Formula  Symmetry  System  Theory  Remark  ΔEf [eV]
ordered NbAs0.25P0.75  No. 25  neutral V(Nb) (site 6 of 6), 32 atoms per supercell, pure elements as reference  optB88-vdW  doubtful: it includes the strain energy of another functional's geometry  4.1
MgZn2WO6  R3  neutral O vacancy (4-fold site), 40-atom cell, from the pure elements  PBEsol  -  4.6
ordered Rb0.5K0.5CdAs  P4mm  neutral antisite Rb on the K sublattice, vs. pure elements, 24 atoms/cell  r²SCAN  -  0.0
Ta3Ti2C5  R-3m  neutral Ta vacancy (site 2 of 2), 40-atom cell, from the pure elements  BEEF-vdW  doubtful: it includes the strain energy of another functional's geometry  3.9
Ga6PAs2Sb3  No. 8  neutral Sb(i), 36 atoms per supercell, pure elements as reference  r²SCAN  doubtful  3.6
V3SiC  No. 62  neutral Vac(C), 40 atoms per supercell, pure elements as reference  PET-OMat-S (machine-learned potential)  -  1.8
Ga2Zn2LaCa2  No. 166  neutral Ga(Zn), 28 atoms per supercell, pure elements as reference  PBEsol  -  -0.4
Al3GdC3  No. 194  neutral V(Al) (3-fold site), 42 atoms per supercell, pure elements as reference  PBEsol  -  5.9
PdZr2Sb3  No. 115  neutral V(Pd), 24 atoms per supercell, pure elements as reference  LDA  doubtful: it includes the strain energy of another functional's geometry  1.3
CdZn6O7  C2  neutral O vacancy (site 3 of 4), 28-atom cell, from the pure elements  SevenNet-0+D3(BJ) (machine-learned potential)  -  4.5
FeIr2  C2/c  neutral C interstitial, 48-atom cell, Fe-rich  r²SCAN  -  1.9
RuYPO  No. 129  neutral Ru(Y), 32 atoms per supercell, pure elements as reference  PBEsol  -  9.0